Task: estimate the PW91 result for ZrNbF6 in No. 225 (-1.5% (001) biaxial strain).
Answer: near-Fermi-level density of states (DOS, window half-width ≈ 0.2 eV) 0.948 states/eV per atom

Task: estimate the rev-vdW-DF2 result for ZrSnTe in P4/nmm (remark: doubtful).
Answer: near-Fermi-level density of states (DOS, window half-width ≈ 0.2 eV) 0.209 states/eV per atom

Task: estimate the WC result for Zr2V2GeSi in No. 99.
Answer: near-Fermi-level density of states (DOS, window half-width ≈ 0.2 eV) 0.490 states/eV per atom

Task: estimate the DFT (r2SCAN) result for WCoAl2 in P4/mmm.
Answer: near-Fermi-level density of states (DOS, window half-width ≈ 0.2 eV) 0.498 states/eV per atom and average vF 4.430 10⁵ m/s

Q: What does SCAN give for Sn2PbP2 in P-4m2 (remark: doubtful)?
A: The near-Fermi-level density of states (DOS, window half-width ≈ 0.2 eV) is 0.459 states/eV per atom.

Q: What does DFT (PBEsol) give for Ga2NSb in No. 156?
A: The near-Fermi-level density of states (DOS, window half-width ≈ 0.2 eV) is 0.388 states/eV per atom.

Task: estimate the DFT (PBE) result for A15 Mo3Ga (uniaxially strained by -1.5% along [001]).
Answer: near-Fermi-level density of states (DOS, window half-width ≈ 0.2 eV) 0.454 states/eV per atom, strain energy 4.315 meV per atom and uniaxial stress σ (positive in tension) -5.824 GPa

Task: estimate the rVV10 result for InAl2Bi3 in P3m1.
Answer: near-Fermi-level density of states (DOS, window half-width ≈ 0.2 eV) 0.546 states/eV per atom